Simulation summary

PdMn (P4/mmm, tetragonal), -0.75% axial strain in the [001] direction | rSCAN | near-Fermi-level density of states (DOS, window half-width ≈ 0.4 eV) 0.353 states/eV per atom | largest on-site spin moment 4.023 Bohr magnetons; vs expt.: unstrained PdMn (CuAuI type, P4/mmm): ordered moment = 4.4 μB (for Mn, 298 K, neutron diffraction)
Al3Fe4Ge (P4/mmm, tetragonal) | PBEsol (remark: without LO-TO splitting) | highest-frequency Γ mode without LO–TO splitting 355 cm^-1
Ta3Sn (Pm-3n) | PBEsol | bulk modulus K 193 GPa
Y3O4Br (P4/mmm, tetragonal) | BLYP (remark: doubtful: the cell is unstable against strain in DFT) | elastic stiffness constant C11 161.7 GPa | elastic stiffness constant C12 55.09 GPa | elastic stiffness constant C13 12.21 GPa | elastic stiffness constant C33 69.90 GPa | elastic stiffness constant C44 -13.87 GPa
C16H24Br4CuN2 (C2, monoclinic), in the unit cell of C16H24Cl4CuN2 | PBEsol+DMFT (remark: doubtful: the run may have ended in a false, metastable or unconverged electronic or spin state) | highest long-lived on-site d-electron moment in the paramagnetic (PM) phase 0.080 Bohr magnetons | instantaneous d-shell moment (maximum over sites) 0.332 Bohr magnetons | quasiparticle mass renormalization 1.027
PbAg2CaSSe3 (P1, triclinic), at a pressure of 1 GPa | HSE06 | computed electronic band gap 0.00 eV
TaTiVGe3 (Imm2, orthorhombic), at a pressure of 10 GPa | MACE-MPA-0 (machine-learned potential) | average volume per atom 15.8 Å3/atom
Cd3Be2Se3Te2 (R3m, rhombohedral) | PBEsol | direction-averaged hole mass mh (harmonic mean) 0.233 m0
Ta3Co5 (Cmmm), -3.6% uniaxial strain along [010] | r2SCAN | near-Fermi-level density of states (DOS, window half-width ≈ 0.2 eV) 0.854 states/eV per atom | energy relative to the unstrained structure 12.07 meV per atom | applied uniaxial stress (σ > 0 for tension) -8.007 GPa
alpha-MoNiO4, (100) biaxial strain, ε = +0.8% | v2-sregTM | magnetic moment 0.33 Bohr magnetons per atom
Pb7S5Se2 (C2/m, monoclinic), (001) biaxial strain, ε = +1.5% | HSE03+SOC (remark: doubtful: the gap is so narrow that the bands may be crossed or inverted) | computed electronic band gap 0.11 eV
Mg4SSe3 (Pmm2, orthorhombic) | r2SCAN | computed min. direct gap 3.364 eV
CI3F (Pnma, orthorhombic), in the unit cell of CBr3F | r2SCAN+D3(BJ) | direction-averaged hole mass mh (harmonic mean) 0.772 m0
In2Ge (Fm-3m, cubic) | PET-MAD-S 1.6 (machine-learned potential) (remark: without LO-TO splitting) | highest-frequency Γ mode without LO–TO splitting 119 cm^-1
WSnPtS6 (P3m1) | r2SCAN+rVV10 | mass density 6.333 g/cm³ | avg. NN distance rNN 2.455 Å | lattice parameter a 3.494 Å | lattice constant c 17.11 Å | avg. NN distance at the W site (6 neighbors) 2.461 Å
A15 Mo3Si, (001) biaxial strain, ε = -3% | rMS-RPBEl | R(589 nm) 58.27 % | RI at 589 nm 4.375 | optical constant k at λ = 589 nm 3.612 | RI at 193 nm 1.777 | optical constant k at λ = 193 nm 2.761